Compound	Symmetry	Functional	Result
Li₂TaO₃	Immm	r²SCAN	second-order elastic constant C44 123 GPa; second-order elastic constant C55 81.6 GPa; second-order elastic constant C66 111 GPa
Ni₂Rh₂Zn	C2/m	r²SCAN	second-order elastic constant C11 334 GPa; second-order elastic constant C12 181 GPa; second-order elastic constant C13 126 GPa; second-order elastic constant C22 273 GPa; second-order elastic constant C23 160 GPa; second-order elastic constant C33 320 GPa
Mn4Co5Ga	P4/mmm	r²SCAN	second-order elastic constant C11 294 GPa; second-order elastic constant C12 140 GPa; second-order elastic constant C13 139 GPa; second-order elastic constant C33 294 GPa; second-order elastic constant C44 139 GPa; second-order elastic constant C66 147 GPa
Y₄SnAsTe₂	P2/m	r²SCAN+rVV10	second-order elastic constant C11 121 GPa; second-order elastic constant C12 34.6 GPa; second-order elastic constant C13 45.6 GPa; second-order elastic constant C22 121 GPa; second-order elastic constant C23 46.5 GPa; second-order elastic constant C33 104 GPa
HfZrC	C2/m	r²SCAN	second-order elastic constant C11 226 GPa; second-order elastic constant C12 53.0 GPa; second-order elastic constant C13 78.5 GPa; second-order elastic constant C22 284 GPa; second-order elastic constant C23 77.4 GPa; second-order elastic constant C33 255 GPa
C₂H₁₀CeCl₃O₃	P1̄	r²SCAN+rVV10	second-order elastic constant C44 7.9 GPa; second-order elastic constant C55 3.4 GPa; second-order elastic constant C66 14.2 GPa; second-order elastic constant C14 0.8 GPa; second-order elastic constant C15 3.0 GPa; second-order elastic constant C16 5.9 GPa
Sc₂Hf₂Zr₅	C2/m	r²SCAN	second-order elastic constant C46 -12.8 GPa
La₂Cu₂Ag	Cmmm	r²SCAN	second-order elastic constant C44 16.4 GPa; second-order elastic constant C55 25.7 GPa; second-order elastic constant C66 17.1 GPa
TiVMoPt	F4̄3m	r²SCAN	second-order elastic constant C11 327 GPa; second-order elastic constant C12 146 GPa; second-order elastic constant C44 83.3 GPa
SrCa₂BiP	P4/mmm	r²SCAN+rVV10	second-order elastic constant C11 103 GPa; second-order elastic constant C12 10.0 GPa; second-order elastic constant C13 5.7 GPa; second-order elastic constant C33 98.6 GPa; second-order elastic constant C44 18.6 GPa; second-order elastic constant C66 23.3 GPa
CaMg₃Pd₄	P4/mmm	r²SCAN	second-order elastic constant C11 134 GPa; second-order elastic constant C12 46.7 GPa; second-order elastic constant C13 78.0 GPa; second-order elastic constant C33 113 GPa; second-order elastic constant C44 45.6 GPa; second-order elastic constant C66 1.2 GPa
SrAg₂TiS₄	I222	r²SCAN	second-order elastic constant C11 85.2 GPa; second-order elastic constant C12 40.5 GPa; second-order elastic constant C13 37.7 GPa; second-order elastic constant C22 56.5 GPa; second-order elastic constant C23 33.5 GPa; second-order elastic constant C33 61.6 GPa
Cu₃ScO₆	Cmmm	r²SCAN	second-order elastic constant C44 46.3 GPa; second-order elastic constant C55 62.2 GPa; second-order elastic constant C66 109 GPa
VWMo	I4mm	r²SCAN	second-order elastic constant C11 471 GPa; second-order elastic constant C12 157 GPa; second-order elastic constant C13 165 GPa; second-order elastic constant C33 473 GPa; second-order elastic constant C44 94.3 GPa; second-order elastic constant C66 94.2 GPa
K2PdH4	I4/mmm	r²SCAN	second-order elastic constant C11 27.1 GPa; second-order elastic constant C12 9.7 GPa; second-order elastic constant C13 10.2 GPa; second-order elastic constant C33 33.4 GPa; second-order elastic constant C44 7.7 GPa; second-order elastic constant C66 7.8 GPa
SrGaSi	P6₃/mmc	r²SCAN	second-order elastic constant C11 145 GPa; second-order elastic constant C12 41.2 GPa; second-order elastic constant C13 22.9 GPa; second-order elastic constant C33 80.3 GPa; second-order elastic constant C44 42.2 GPa